Calculated properties

At the r2SCAN+rVV10 level, the (40$\bar{1}$) face of monoclinic Zr$_2$SeS$_3$ in C2/m (terminated by Se over S, Zr and S) shows a specific surface energy of 0.3 J/m2.